Co2NiPtSi4 (space group Pmm2, #25), 2/2 superlattice; PET-OMat-S (machine-learned potential); formation energy -0.46 eV/atom
dihafnium nitride (space group P42/mnm, #136); DFT (PBE); density of states within about 0.4 eV of the Fermi level 0.408 states/eV per atom
InGaSSe, 2D sheet, bilayer, 180° twist, S on top of Ga; r²SCAN+D3(BJ) (remark: doubtful); ionization energy 5.54 eV
RhPt (space group P4/mmm, #123), 1/1 superlattice; TPSS; density of states within about 0.4 eV of the Fermi level 1.607 states/eV per atom; Drude plasma energy (mean over directions) 8.952 eV; Drude plasma energy (in the basal plane) 8.845 eV; Drude plasma energy (along c) 9.163 eV; resistivity times mean free path, ρλ (mean over directions) 3.313 10⁻¹⁶ Ω m²; resistivity times mean free path, ρλ (in the basal plane) 3.370 10⁻¹⁶ Ω m²